According to r²SCAN+rVV10, the (010) surface of BaMnF4 (space group Cmc21) (22.6 Å film) (remark: not the ground state) has a net magnetic moment of 0.83 μB/atom. At the DFT-r2SCAN level, Ti3TaCu2 (space group P4/mmm) (remark: doubtful: this method may have relaxed the cell to another structure than the given one) shows a bulk modulus of 144 GPa.